We ran LDA on Ca and Zr co-doped wurtzite AlN (8.33% and 8.33% of cation sites, respectively) ((0001) film at +1% biaxial strain, one quasi-random Al40Ca4Zr4N48 cell, lowest unconstrained path found for polarization reversal in 48 formula units) (remark: not checked against measurements) and found that its switching barrier is 66.8 meV per formula unit.
We ran r²SCAN on an O vacancy near the interface of HfO₂/SiO₂ on Si(001) (0.1 Å into the amorphous SiO2 from interface 3, the second interface of SiO2 with HfO2, at a site bonded to 3 Hf, Fermi level at the VBM of Si, against O2 molecules) (remark: one site in one model; not checked against measurements) and found that its formation energy (charge +1) is 6.08 eV and its formation energy (charge 0) is 6.23 eV.
We ran r2SCAN+rVV10//rev-vdW-DF2 on the reaction CH3C(O)2CHC(CH3)O* → acac* + O* on Pt(111) (acac: acetylacetonate) (remark: the same calculation in rev-vdW-DF2 missed its lab check) and found that its activation barrier from the adsorbed reactant is 0.74 eV.
We ran r²SCAN on Y- and H-doped o-HfO₂ (Pca2₁), Y on 3.12% of cation sites and H on 1.56% of anion sites (stress-free, one quasi-random Hf31YO63H cell, uniform polarization reversal with the polar and spacer layers swapping roles) (remark: the same calculation in r2SCAN+rVV10 missed its lab check; another path to the same state is lower; real films switch at far lower fields) and found that its intrinsic coercive field from the path's steepest slope (forward) is 15.6 MV/cm and its intrinsic coercive field from the path's steepest slope (backward) is 15.2 MV/cm.
When an extra O atom in amorphous VN (begun with parallel moments, in one cell, at the highest saddle of the easiest endless path, with nearby atoms V 1.93, V 1.98, V 2.00 Å away) is calculated with GGA-PBEsol (remark: a learned potential made the glass; no mode is imaginary here, as the unstable one also moves the host), the vibrational frequency of O in the fixed host (lowest of three modes) is 413 cm⁻¹, the vibrational frequency of O in the fixed host (middle of three modes) is 451 cm⁻¹ and the vibrational frequency of O in the fixed host (highest of three modes) is 531 cm⁻¹.
When a Si atom (in C3H9Si; bonded to 3 C, and to O of the surface) of reacted SiMe3Cl (split into C3H9Si (on O) and Cl (on Zr)) on hydroxylated monoclinic ZrO₂(001) surface (7.5 bridging OH/nm²) (coverage 0.93 per nm²) is calculated with r2SCAN ΔSCF on r2SCAN+rVV10 geometries (remark: its lab check passed, but had no case like this; other products may be lower), the core-level Si 2p3/2 binding energy (from the vacuum level of the adsorbate-free surface, calibrated to one measured line) is 105.74 eV.
We ran HSE06 on r2SCAN+rVV10 geometries on a free-standing (101) slab of polar orthorhombic (Pca21) HfO₂ with 6 cation layers (polar axis c, with 1 × (OH⁻ added on the positive face and H⁺ added on the negative face) per 36 Å² cell) (remark: not checked against measurements; the bare film is only metastable) and found that its energy change from the bare film (per pair of charges put on the faces, taking up H2O, negative if favorable) is -3.076 eV.
We ran r2SCAN+rVV10 on the etch step CCl4(g) → CCl3 (on 1 Si) + Cl (on 1 Si) (CCl4 breaking its C-Cl bond) on clean Si(111)-(2×2) adatom–rest-atom surface (1.54 nm² cell) (remark: not checked against measurements) and found that its activation barrier (from the adsorbed state) is 0.20 eV, its transition-state energy (relative to the separated reactants) is -0.40 eV, its reverse barrier is 3.30 eV and its overall barrier (largest rise from any state to a later one) is 0.20 eV.
We ran r2SCAN+rVV10 on ZrO₂:Ca (Pca2₁, 6.25% cation-site substitution, 3.12% of O sites vacant for charge balance) (clamped to the polar phase's (001) plane at -2% biaxial strain, in its own lowest orientation, one quasi-random Zr30Ca2O62 cell) (remark: not checked against measurements; the monoclinic phase is strongly distorted) and found that its energy relative to the monoclinic film is -21.3 meV per formula unit.
When Re on Cd's site in wurtzite CdSe (P63mc) is calculated with r2SCAN+rVV10, the distance from the Re atom to its nearest neighbour, Se (charge +3) is 2.37 Å, the displacement of the Re atom from the lattice site (charge +3) is 0.02 Å, the distance from the Re atom to its nearest neighbour, Se (charge +1) is 2.42 Å, the displacement of the Re atom from the lattice site (charge +1) is 0.04 Å, the distance from the Re atom to its nearest neighbour, Se (charge 0) is 2.56 Å and the displacement of the Re atom from the lattice site (charge 0) is 0.03 Å.
We ran HSE06 on r2SCAN+rVV10 geometries on AlN in the flat-layer P6_3/mmc-type hexagonal structure (planarity imposed), 8.33% of cation sites occupied by Fe (stress-free, one quasi-random Al44Fe4N48 cell) (remark: not checked against measurements) and found that its highest filled level relative to the wurtzite phase's (aligned at the anions) is 0.69 eV and its lowest empty level relative to the wurtzite phase's (aligned at the anions) is -0.31 eV.
When an O atom (bonded to 2 In and 1 Ga at 1.93 to 2.17 Å) in non-crystalline In-Ga oxide of metal composition In:Ga = 1:1 (defect-free, quenched sample 7) is calculated with HSE06 on r2SCAN geometries (remark: such values missed their lab check; a learned potential made the glass), the quadrupole coupling C_Q of ¹⁷O is 6.24 MHz.